Calculated properties

Sc2PbSnO6 (No. 146), (0001) biaxial strain, ε_∥ = +3%, ε_⊥ = 0 / HSE / calculated band gap 3.47 eV
Na2TlPO4 (I-42m) / SevenNet-l3i5+D3(BJ) (machine-learned potential) (remark: without LO-TO splitting) / highest zone-center phonon frequency 941 cm-1
V2Ni (Fmmm), +1% biaxial strain in the (010) plane / PET-OMat-S (machine-learned potential) / lowest optical phonon at the zone centre (negative if imaginary) 132.3 cm⁻¹
GaAlS2Se (No. 8) / HSE12 / volume 23.2 Å³/atom
Zn3InO4 (No. 121) / HISS / calculated band gap 0.00 eV
BaSrAgAuO4 (No. 2) / TPSSh / volume 16.8 Å³/atom
MgSnTe2 (R-3m), at 1 GPa / OFR2 / density of states within about 0.2 eV of the Fermi level 0.021 states/eV per atom
CoSnSi (No. 11) / r2SCAN-L / density of states within about 0.2 eV of the Fermi level 0.349 states/eV per atom